First-principles data

MgO (Fm-3m), B on Mg's site next to Sc on Mg's site, charge -1, spin 1/2, about Cs symmetry, nucleus: Mg with 6 O at 2.05 to 2.12 Å, 3.31 Å from the atom with the most spin by PBEsol on HSE06 geometries (remark: the isotropic part lacks core polarization) -> isotropic hyperfine constant a(²⁵Mg) -5.21 MHz, anisotropic ²⁵Mg hyperfine coupling constant b (A∥ = a + 2b) -0.26 MHz